Simulation summary

Formula  Space group  Method  Result  experiment
MnO2  C2/m  r2SCAN+U  formation energy -1.8 eV per atom  MnO2 (pyrolusite, β, P42/mnm): formation enthalpy = -520.03 kJ/mol
KSi2N3  Cmc21  the RPA on formation and cohesion (on PBEsol's orbitals)  random-phase-approximation (RPA) formation energy -1.01 eV per atom; E_coh (RPA) 5.00 eV per atom  -
PdBaCl4  I4/mcm  HSE06  calculated minimum direct energy gap 2.76 eV  -
Ga2HgZrLu  P42/mnm  PBE  D_calc 9.86 g/cm³; signed distance to the hull of all other phases (positive above) 67 meV per atom; E_coh 3.62 eV per atom; density of states at the Fermi energy 0.53 per eV per atom  -